DFT results

According to r2SCAN meta-GGA, V_Ga near the interface of Si3N4 on the polar faces of Al0.25Ga0.75N (distance into Al0.25Ga0.75N from interface 1 of 0.7 Å, interface 1 being the metal-polar (0001) face of Al0.25Ga0.75N against Si3N4, neighbours 4 N) (remark: one site in one model; includes a wider rearrangement of the stack; the same calculation in HSE06 missed its lab check) has a Fermi level position above the Al0.25Ga0.75N VBM where the stable charge state changes between +1 and -1 of 1.42 eV.